Calculated properties

Formula	Space group	Case	Functional	Remark	Quadrupole coupling eQVzz/h of ⁴⁷Ti [MHz]	Field-gradient asymmetry η
rutile (titanium(IV) oxide)	-	complex of a H interstitial defect and a H interstitial defect (H_i–H_i), charge 0, spin 1, about C1 symmetry, nucleus: Ti with 6 O at 1.98 to 2.04 Å, with the most spin	DFT-HSE06	not checked against measurements	37.0	0.06
monoclinic HfO2	P21/c	Ti on Hf's site, charge -2, spin 1, about C1 symmetry, nucleus: Ti with 7 O at 2.14 to 2.34 Å, part of the defect and with the most spin	DFT-HSE06	not checked against measurements	-20.5	0.82